First-principles data

crystal & case & theory & remark & result \\
\hline
arsenic–krypton neutral-atom pair in isolation & most stable electronic state found, E = 0 for the dissociated atoms & scalar-relativistic Hartree-Fock & not checked against measurements & interaction energy (0.7 Å apart) 604.6 eV; interaction energy (0.8 Å apart) 360.8 eV; interaction energy (0.9 Å apart) 229.3 eV; interaction energy (1 Å apart) 152.5 eV; interaction energy (1.1 Å apart) 103.9 eV; interaction energy (1.2 Å apart) 71.44 eV \\
an isolated pair of neutral Sc and Pb atoms & lowest electronic state found, relative to the separate atoms & scalar-relativistic ωB97M-V & not checked against measurements & interaction energy (0.3 Å apart) 9727.4 eV; interaction energy (0.35 Å apart) 6533.1 eV; interaction energy (0.4 Å apart) 4494.8 eV; interaction energy (0.45 Å apart) 3183.2 eV; interaction energy (0.5 Å apart) 2323.4 eV; interaction energy (0.6 Å apart) 1312.6 eV \\